| Formula | Symmetry | Case | Theory | Remark | Formation enthalpy [eV] |
|---|---|---|---|---|---|
| HfPd2Ag | P4/mmm | neutral Ag-on-Hf antisite, 32-atom cell, from the pure elements | r2SCAN+D3(BJ)-ATM+SOC | doubtful: it includes the strain energy of another functional's geometry | 1.49 |
| Ta2Mo3CrC6 | P3m1 | neutral C interstitial, 48-atom cell, from the pure elements | optB88-vdW | doubtful: it includes the strain energy of another functional's geometry | 0.70 |
| Ge3 Si5 Ta2 Ti2 | C2 | neutral vacant Ti site (next to 4 Ge, 6 Si and 4 Ta), 24-atom cell, from the pure elements | r2SCAN | - | 3.55 |
| As2 Rb3 | C2/c | neutral vacant Rb site (14-fold site), 30-atom cell, As-rich | HSE06 | doubtful: it includes the strain energy of another functional's geometry | 0.29 |
| ScVF6 | Fm-3m | neutral Sc-on-V antisite, 32-atom cell, from the pure elements | PBEsol | - | -4.42 |
| Ge1 Pt2 Sn1 | Pmmn | neutral antisite Pt on the Sn sublattice, 32-atom cell, from the pure elements | r2SCAN+SOC | doubtful: it includes the strain energy of another functional's geometry | 1.41 |
| NaBaHgBi | F-43m | neutral Ba interstitial, 32-atom cell, from the pure elements | optB88-vdW | doubtful: it includes the strain energy of another functional's geometry | 1.09 |
| Rb2TeO4 | I4/mmm | neutral Ar interstitial, 35-atom cell, from the pure elements | r2SCAN+D3(BJ) | - | 3.40 |
| Mg5 O8 Zn3 | P2/m | neutral vacant Mg site (site 2 of 3), 32-atom cell, from the pure elements | r2SCAN | - | 8.78 |
| NbW3Se7Te | P3m1 | neutral Se vacancy (site 4 of 7), 48-atom cell, from the pure elements | r2SCAN+rVV10 | - | 2.53 |
| Al6 As5 Ga2 Sb3 | Cm | neutral vacant Sb site (site 1 of 3), 48-atom cell, from the pure elements | r2SCAN | - | 3.25 |
| As3 Ga5 Sb2 | I-4m2 | neutral antisite Ga on the As sublattice (site 1 of 2), 30-atom cell, from the pure elements | PBEsol | - | 1.66 |
| Au1 Si1 Y1 | P63/mmc | neutral antisite Au on the Si sublattice, 24-atom cell, from the pure elements | OFR2 | doubtful: it includes the strain energy of another functional's geometry | 0.76 |
| B3 N2 P1 | C222 | neutral antisite P on the B sublattice (next to 3 N and 1 P), 24-atom cell, from the pure elements | SCAN+rVV10 | doubtful: it includes the strain energy of another functional's geometry | 3.81 |
| C2 Ga1 Sn1 Zr4 | P-6m2 | neutral antisite Zr on the Ga sublattice, 32-atom cell, from the pure elements | PBEsol | - | 1.68 |
| Cu1 Pd1 Sc2 | Fm-3m | neutral antisite Pd on the Sc sublattice, 32-atom cell, from the pure elements | MACE-MPA-0 (machine-learned potential) | - | 0.24 |